Computed values

orthorhombic UFe2B6 [Immm], selenium dopant on a boron site (Se_B) (3-fold site), 1-in-18 replacement
functional: r²SCAN
electronic density of states near the Fermi level (within about 0.4 eV): 0.526 states/eV per atom
spin polarization near the Fermi level: 18.81 %
cell spin magnetic moment: 10.19 μ_B
highest spin magnetic moment among all atomic sites: 1.857 μ_B

orthorhombic B4N3P [Amm2]
functional: HSE06
calculated widest gap in the density of states around EF: 1.381 eV
calculated occupied-unoccupied gap: 1.381 eV

Ba2ZnNAs [P21/m], (010) surface, 4.1 Å film
functional: BEEF-vdW
calculated smallest direct gap: 0.557 eV

hexagonal Zr4GaN3 [P6_3/mmc]
functional: optB88-vdW
electronic density of states near the Fermi level (within about 0.4 eV): 0.272 states/eV per atom

γ-lithium thiophosphate, nitrogen dopant on a sulfur site (N_S) (site 2 of 3), 1-in-16 replacement
functional: evGW@r2SCAN
calculated occupied-unoccupied gap: 2.877 eV

chromium gallium carbide MAX phase
functional: vdW-DF3-opt1
electronic density of states near the Fermi level (within about 0.4 eV): 0.904 states/eV per atom

tetragonal Sc5Sb4S [I4/mmm], (110) surface plane, 5.7-Å-thick slab
functional: HSE06
remark: doubtful: it includes the strain energy of another functional's geometry
surface energy σ: 0.49 J m⁻²

monoclinic ordered Cd0.25Zn0.75Te [Cm], (010) surface plane, 10.9-Å-thick slab
functional: HSE06
average nearest-neighbor distance ⟨dNN⟩: 2.646 angstrom
extent of the slab's atomic coordinates along the surface normal: 9.459 angstrom
minimum interatomic distance: 2.588 angstrom